Ni10Pd5In5N3 (space group P4/mmm), neutral N vacancy, N-rich by r2SCAN -> defect formation energy 0.4 eV
MgGe(BO3)2 (space group R-3), neutral O vacancy, O-rich by r2SCAN -> defect formation energy 6.0 eV
B14C12N13 (space group P-3, no. 147), neutral vacant nitrogen site (VN), N-rich chemical potentials by r2SCAN -> defect formation energy 5.9 eV
Lu2Zn4HfO4S5 (space group C222, no. 21), neutral vacant oxygen site (VO), O-rich chemical potentials by r2SCAN -> defect formation energy 6.7 eV
NaSr3GaSb2Te2 (space group P21/c, no. 14), neutral vacant tellurium site (VTe), Te-rich chemical potentials by r2SCAN+rVV10 -> defect formation energy 4.6 eV
In6WO12 (space group R-3), neutral O vacancy, O-rich by r2SCAN -> defect formation energy 4.0 eV
CuCd3InS5 (space group C2, no. 5), neutral vacant copper site (VCu), Cu-rich chemical potentials by r2SCAN -> defect formation energy 0.9 eV
Bi2SCl4 (space group P21/m), neutral Bi vacancy, Bi-rich by r2SCAN+rVV10 -> defect formation energy 3.3 eV
Sc6Ti20IrN27 (space group Fm-3m, no. 225), neutral vacant nitrogen site (VN), N-rich chemical potentials by r2SCAN -> defect formation energy 1.7 eV
BeTh4Zr2Cl12 (space group P-1, no. 2), neutral vacant chlorine site (VCl), Cl-rich chemical potentials by r2SCAN+rVV10 -> defect formation energy 4.7 eV
Lu3AlO6 (space group R-3, no. 148), neutral vacant aluminum site (VAl), Al-rich chemical potentials by r2SCAN -> defect formation energy 13.1 eV
BaZn2(AsO4)2 (space group R-3), neutral O vacancy, O-rich by r2SCAN -> defect formation energy 2.2 eV
2H-AgAlO2, neutral vacant oxygen site (VO), O-rich chemical potentials by PBEsol -> defect formation energy 4.7 eV
Tb3H5Se2 (space group P63/mmc), neutral Tb vacancy, Tb-rich by r2SCAN -> defect formation energy 6.6 eV
La2OsO5 (space group I4/m), neutral O vacancy, O-rich by PBEsol -> defect formation energy 3.9 eV
TiSi6(BH4)4F24 (space group C2, no. 5), neutral vacant boron site (VB), B-rich chemical potentials by r2SCAN+rVV10 -> defect formation energy 0.6 eV